Computed values

Hf₁₅Ti₇RuWO₄₈ (#35) / DFT (r2SCAN) / bulk modulus B0 223 GPa
ErPt₆Ga₃ (#167) / DFT (r2SCAN) / bulk modulus B0 178 GPa
BaLa₉Ge₂S₈ (#129) / DFT (r2SCAN) / bulk modulus B0 71 GPa
Lu₃CuSiSe₇ (#173) / DFT (r2SCAN) / bulk modulus B0 59 GPa
Mg3CdTe4 (P-43m) / r2SCAN+rVV10 / bulk modulus B0 40 GPa
CsSi₃P₂ (#12) / r2SCAN+rVV10 / bulk modulus B0 52 GPa
NaMoO3 (Pm-3m) / r2SCAN+rVV10 / bulk modulus B0 218 GPa
PtCu2Be8Zn (P-4m2) / DFT (r2SCAN) / bulk modulus B0 153 GPa
Mn3Ge2 (R-3m) / DFT (r2SCAN) / bulk modulus B0 73 GPa
NaMn₅Al₄Si₅O₂₀(AsO₄) (#120) / r2SCAN+U / bulk modulus B0 168 GPa
Ta₃₂Se₅S₈ (#44) / r2SCAN+rVV10 / bulk modulus B0 110 GPa
Lu₃InO₆ (#206) / DFT (r2SCAN) / bulk modulus B0 163 GPa
KZr3O2N2 (P63mc) / DFT-PBEsol / bulk modulus B0 165 GPa
Pt₂BiSb (#59) / r2SCAN+rVV10 / bulk modulus B0 133 GPa
Cr₂TiO₈ (#12) / r2SCAN+rVV10 / bulk modulus B0 33 GPa
CuV4S8 (F-43m) / DFT (r2SCAN) / bulk modulus B0 78 GPa